DFT results

compound & space group & theory & N(E) within ~0.4 eV of EF [states/eV per atom] \\
\hline
AlNY₃ & Cmcm & MS-PBEl & 0.678 \\